Simulation summary

rhombohedral Bi2ScTiO6 (R3)
functional: DFT-PBE
remark: doubtful: the cell and its end members may not have kept one structure
energy of mixing from BiScO3 and BiTiO3 in the R3c structure: 13.42 meV/atom